Computed values

GeAs2S4 [R-3m, #166]
functional: HSE06+D3
net magnetization: 0.00 Bohr magnetons per atom

CuNiMnO4 [P4322, #95], temperature: 300, grain: 20
functional: Boltzmann equation in r2SCAN+U
mean fractional linewidth ⟨Γ/ω⟩ at T = 300 K from the r2SCAN+U phonon Boltzmann equation: 1.50 %
off-diagonal share of the phonon thermal conductivity at 300 K in an r2SCAN+U BTE calculation: 9.43 %

orthorhombic ZnGeN2 [Pna21]
functional: AMSET without the carriers' screening of phonons (r2SCAN's bands fitted to HSE06's, with spin-orbit coupling)
hole mobility at 600 K (AMSET): 8 cm² V⁻¹ s⁻¹
peak thermoelectric power factor (PF) for holes calculated with AMSET at 600 K: 10.9 μW/(cm K²)
Seebeck coefficient calculated with AMSET at 600 K and a hole concentration of 10¹⁹ cm⁻³: 466 μV K⁻¹
dimensionless figure of merit at 600 K, optimized over hole concentration, for an assumed phonon thermal conductivity: 0.47
second-best-axis μ_p at 600 K computed with AMSET: 7 cm² V⁻¹ s⁻¹
intrinsic hole–polar-phonon scattering rate at 600 K: 132.6 per ps

Mg3ZnS4 [Pmn21, #31]
functional: r2SCAN+rVV10
heat of formation: -1.47 eV/atom

Cs4BaF6 [R-3c, #167]
functional: TASK
calculated difference between the minimum direct gap and the fundamental gap with the TASK functional: 0.00 eV

half-Heusler MnNiSb(110) surface
functional: DFT-r2SCAN
electron work function: 4.54 eV

Ba2Rh2Sn(001) surface [Immm, #71]
functional: r2SCAN+rVV10
electron work function: 1.83 eV

Lu2NS [P63/mmc], (10-11) surface
functional: DFT-r2SCAN
surface energy σ: 1.41 J/m^2